With r2SCAN, we obtain for Na2Pt3O8 (C2/m) a nearest neighbours (Pt–O) of 1.96 Å and a nearest neighbours (Na–O) of 2.32 Å.
Calculations on Ba4Ag (P4/nbm) with r2SCAN yield a nearest neighbours (Ba–Ag) of 3.61 Å.
Calculations on Ru2Rh4Pd (R-3m) with r2SCAN yield a nearest neighbours (Ru–Rh) of 2.63 Å and a nearest neighbours (Pd–Pd) of 2.69 Å.
With r2SCAN, we obtain for RbNa2BN2 (I4/mmm) a nearest neighbours (B–N) of 1.35 Å, a nearest neighbours (Na–N) of 2.46 Å and a nearest neighbours (Rb–B) of 3.07 Å.
With r²SCAN+rVV10, we obtain for Ag3VSe4 (Pmn21) a nearest neighbours (V–Se) of 2.27 Å and a nearest neighbours (Ag–Se) of 2.58 Å.
With r²SCAN+rVV10, we obtain for C14H14O2Se (P-1) a nearest neighbours (C–H) of 1.08 Å, a nearest neighbours (C–O) of 1.20 Å, a nearest neighbours (C–C) of 1.36 Å and a nearest neighbours (C–Se) of 1.88 Å.
Calculations on Y4Mo2Al3C3 (C2/c) with r2SCAN yield a nearest neighbours (Mo–C) of 2.09 Å, a nearest neighbours (Y–C) of 2.46 Å and a nearest neighbours (Al–Al) of 2.57 Å.
With r2SCAN, we obtain for AgZn6Ga (Amm2) a nearest neighbours (Zn–Zn) of 2.70 Å, a nearest neighbours (Zn–Ga) of 2.72 Å and a nearest neighbours (Ag–Zn) of 2.74 Å.
With r2SCAN, we obtain for CuGaAl (F-43m) a nearest neighbours (Cu–Al) of 2.48 Å and a nearest neighbours (Cu–Ga) of 2.48 Å.
Calculations on ZrMnRu2 (P4/mmm) with r2SCAN yield a nearest neighbours (Mn–Ru) of 2.72 Å and a nearest neighbours (Zr–Ru) of 2.72 Å.
With r2SCAN, we obtain for Ca2HfZrN4 (P2/m) a nearest neighbours (Hf–N) of 2.24 Å, a nearest neighbours (Zr–N) of 2.25 Å and a nearest neighbours (Ca–N) of 2.48 Å.
With r2SCAN, we obtain for Ba2YO4 (I4/mmm) a nearest neighbours (Y–O) of 2.20 Å and a nearest neighbours (Ba–O) of 2.52 Å.